When a neutral S vacancy (site 1 of 3) in ordered MoS1.5Te0.5 (No. 10) (24-atom cell) is calculated with optB86b-vdW, the calculated energy gap between occupied and unoccupied states is 0.000 eV.

When a neutral C interstitial in NaBa3Ru2O9 (P-3m1) (30-atom cell) is calculated with HSE06, the mean density of states in a window of roughly ±0.4 eV centred on EF is 0.234 states/eV per atom.